First-principles data

am-InGaZnO4, Zn atom (bonded to 4 O; to 5 O without the defect; 2.27 Å from the defect) at an O vacancy (charge 0; the missing O was bonded to 1 In and 2 Zn; nearest metals Zn at 1.9 Å, In at 1.9 Å, Zn at 2.3 Å, Ga at 2.8 Å and Ga at 3.0 Å)
functional: LAK on r2SCAN geometries
remark: such values missed their lab check; a learned potential made the glass
C_Q (e²qQ/h) of ⁶⁷Zn: -15.3 MHz